Simulation summary

At the PBE level, hexagonal Li₂CuAl₃ (space group P6₃/mmc, No. 194) shows a density of 2.67 g/cm³, an energy above competing phases of 39 meV/atom, a cohesive energy of 3.00 eV/atom and a states at Fermi level of 0.29 per eV per atom.

At the PBE level, CoTeBr (space group P3m1) shows a net magnetic moment of 0.00 μB per atom.

According to r2SCAN, rhombohedral Ra₂AcBiO₆ (space group R-3, No. 148) has a density of 8.94 g/cm³, an energy above competing phases of -76 meV/atom and a cohesive energy of 5.06 eV/atom.

According to r2SCAN+U, orthorhombic KCoF₄ (space group Cmcm, No. 63) has a net magnetic moment of 0.00 μB per atom.

According to r2SCAN, orthorhombic NbFeGa (space group Cmcm, No. 63) has a formation energy of -0.27 eV per atom.

According to r2SCAN+rVV10, orthorhombic TlLaZrS₆ (space group Pmmm, No. 47) has a volume of 24.2 Å³ per atom.

According to PBE, orthorhombic TiCuB (space group Cmcm, No. 63) has a density of 6.16 g/cm³, an energy above competing phases of -13 meV/atom, a cohesive energy of 5.62 eV/atom and a states at Fermi level of 0.38 per eV per atom.

At the PBE level, tetragonal Ti₄NiCd (space group P4/mmm, No. 123) shows a formation energy of -0.18 eV per atom.

According to PBE, monoclinic Li₂ZrS₃ (space group C2/c, No. 15) has a net magnetic moment of 0.00 μB per atom.

At the PBEsol, Reuss's bound at 300 K level, AcTaO4 (space group C2/c) shows a Reuss bulk modulus at 300 K by PBEsol of 110 GPa.

At the r2SCAN+U level, cubic Sr₂MnFeO₆ (space group Fm-3m, No. 225) shows a largest atomic moment of 3.60 μB, a magnetisation of 0.78 T, a size of the spin polarisation at Fermi level of 22 % and a lead of parallel spins over the best other order of 37.9 meV per magnetic atom.

According to PBE, antiperovskite Sc₃InC (space group Pm-3m, No. 221) has a density of 4.60 g/cm³, an energy above competing phases of -202 meV/atom, a cohesive energy of 5.19 eV/atom and a states at Fermi level of 0.09 per eV per atom.